DFT results

Task: estimate the r²SCAN with spin-orbit coupling result for CdInSbTe (R3m, No. 160).
Answer: r2SCAN valence-band split-off energy 0.698 eV, r2SCAN spin splitting at the valence band maximum 0.000 meV, coefficient of the k-linear term in the valence-band-edge spin splitting calculated with r2SCAN 0.03 eV Å, Rashba-like share of the spin pattern at the top of the valence band (r2SCAN meta-GGA) 0.00 % and spin splitting at the bottom of the conduction band with the r2SCAN meta-GGA 10 meV

Task: estimate the r²SCAN with spin-orbit coupling result for InAl4As5 (P21).
Answer: r2SCAN valence-band split-off energy 0.306 eV, r2SCAN spin splitting at the valence band maximum 0.000 meV, coefficient of the k-linear term in the valence-band-edge spin splitting calculated with r2SCAN 0.01 eV Å, Rashba-like share of the spin pattern at the top of the valence band (r2SCAN meta-GGA) 0.00 % and spin splitting at the bottom of the conduction band with the r2SCAN meta-GGA 4 meV